DFT results

[r²SCAN+D3(BJ)] tetrachlorostannane (SnCl₄) (P2/c), +1.6% (001) biaxial strain: lattice parameter along the a axis = 6.407 Å, unit-cell parameter b = 7.307 Å, c-axis lattice parameter = 6.168 Å, density ρ = 3.178 g/cc, mean distance to the closest neighbouring atom = 2.396 Å, min. Cl–1NN distance = 2.322 Å
[PBEsol] PtAu (P-6m2), -1% uniaxial strain along [0001]: electronic density of states near the Fermi level (within about 0.2 eV) = 0.536 states/eV per atom, mean carrier speed at the Fermi energy = 6.880 10⁵ m/s, energy relative to the unstrained structure = 1.011 meV/atom, uniaxial stress (tension positive) = -2.282 GPa
[r2SCAN] nordenskiöldine (CaB₂SnO₆): density ρ = 4.147 g/cc, mean distance to the closest neighbouring atom = 1.547 Å, lattice parameter along the a axis = 4.878 Å, c-axis lattice parameter = 16.11 Å, mean distance between the calcium site and the 6 closest atoms = 2.379 Å [experimental value: density 4.2 g/cm³ (nordenskiöldine, dolomite type, natural mineral), a = 4.862, c = 15.95 Å (nordenskiöldine, dolomite type, X-ray powder diffraction)]
[r2SCAN] Pd₄Se (P4̄2₁c): average volume per atom = 15.9 Å³ per atom
[PBEsol] Sc₃InAlN₅ (R3m), +3% biaxial strain in (0001), no Poisson relaxation: orientationally averaged effective hole mass (harmonic average) = 0.589 mₑ, avg. in-plane stress (+ = tension) = 14.09 GPa
[PET-OMat-S (machine-learned potential)] LiYTe₂ (R3m): bulk modulus B = 19 GPa
[WC] α-CsSO2F (Pnma), -3% biaxial strain in the (001) plane, other dimensions held (remark: doubtful: the k-points may have missed a band edge, or a crossing of bands): CBM effective mass = 3.64 mₑ
[EAM (force field)] Fe3PdPt3Ni5 (Pmmm) (remark: doubtful: it relaxed to a cell whose proportions differ from the given one's by over 8%): bulk modulus B = 177 GPa
[PBEsol] GaAlCO (P6₃mc): bulk modulus B = 183 GPa
[HSE06@PBE] ordered In₀.₇₅Al₀.₂₅N (C2/m), +2% strain along [001], no Poisson relaxation: calculated lowest direct bandgap = 2.176 eV
[r2SCAN] tetragonal rutile vanadium(IV) oxide: electronic density of states near the Fermi level (within about 0.2 eV) = 0.772 states/eV per atom
[PBEsol] NbWMoSi₆ (Fmm2), +1.6% biaxial strain in (001), no Poisson relaxation: mean distance to the closest neighbouring atom = 2.624 Å, min. Si–1NN distance = 2.612 Å, distance from Si to its farthest first-shell neighbor = 2.697 Å
[PBEsol] NbVMoO₈ (Cm), under uniaxial strain of +1% in the [001] direction: CBM effective mass = 1.08 mₑ
[PBE] BaLa2TiO6 (R32), at 2 GPa: average volume per atom = 17.7 Å³ per atom
[PW91] ordered Zn₀.₅Cd₀.₅O (P4/mmm) (remark: doubtful: it includes the strain energy of another functional's geometry): formation energy from the elements = -1.07 eV/atom
[EAM (force field)] Co₄Pd₃Ni (Amm2): bulk modulus B = 175 GPa
[SevenNet-l3i5 (machine-learned potential)] RuVCN (P6₃mc) (remark: without LO-TO splitting): highest optical phonon frequency at Γ = 923 cm-1
[PBE] Hf2NTe (Pmm2) (remark: doubtful): density ρ = 11.46 g/cc
[r2SCAN] GeCSi₁₀ (Cm), +2.25% shear, axes [010] and [001] (remark: without LO-TO splitting): highest optical phonon frequency at Γ = 683 cm-1
[PBE+D3(BJ)] Sn₅CdO₆ (Cm): CBM effective mass = 0.27 mₑ
[revPBE] Ag2MnSi (Fm-3m): electronic density of states near the Fermi level (within about 0.2 eV) = 0.303 states/eV per atom, mean carrier speed at the Fermi energy = 6.937 10⁵ m/s, spin polarisation of the electronic states near the Fermi level = -25.56 %, largest on-site spin moment = 4.054 μ_B
[PBE] β′-MgAg, under uniaxial strain of -1.5% in the [110] direction (remark: without LO-TO splitting): highest optical phonon frequency at Γ = 203 cm-1
[r2SCAN] zinc-blende SiGe (F-43m), at 2 GPa: average volume per atom = 20.8 Å³ per atom
[PBE] ordered Mg₀.₇₅Zn₀.₂₅O (P4/mmm): transverse sound velocity vt of the polycrystalline aggregate = 4.877 km s⁻¹, Debye characteristic temperature from elastic data = 752.9 K